Calculations on V<sub>O</sub> in Be1 O4 Zn3 (space group I-42m) with r2SCAN, against HSE06's band edges yield a O vacancy's donor level below the conduction-band bottom of 1.60 eV and a defect's deepest level, from the nearer band edge of 1.60 eV.

Calculations on Ba8Sr7Pd(O2)16 (space group P1) with r2SCAN yield a density of 5.12 g/cm³ and a cohesive energy of 4.51 eV/atom.